Calculated properties

quartz (silicon dioxide) (space group No. 154), O vacancy defect, charge -1, spin 1/2, about C1 symmetry, nucleus: O with 2 Si at 1.60 to 1.61 Å, 3.79 Å from the atom with the most spin; r2SCAN on HSE06 geometries (remark: a lower, rearranged state exists); e²qQ/h for ¹⁷O -5.30 MHz; Voronoi spin population of the atom 0.021 electrons
monoclinic HfO2 (space group P21/c), interstitial Ti, charge +3, spin 1/2, about C1 symmetry, nucleus: O with 1 Ti at 1.97 Å and 3 Hf at 2.14 to 2.23 Å, 1.97 Å from the atom with the most spin; r2SCAN on HSE06 geometries; e²qQ/h for ¹⁷O -1.21 MHz; Voronoi spin population of the atom 0.026 electrons